Computed values

crystal & case & functional & remark & average length of the stretching bonds [angstrom] \\
\hline
(101)-oriented alpha-cristobalite SiO$_{2}$ with 4.9 Q3 Si-OH surface sites per nm² & band of the symmetric C-H stretch of CH2 bonded to C and O (one mode per cell) at the reacting site after the step O-H* + SiMe3(OEt) → O-SiMe2(OEt)* + CH4, A$_{cell}$ = 1.6 nm² & GGA-PBEsol & the product may have lower forms & 1.108 \\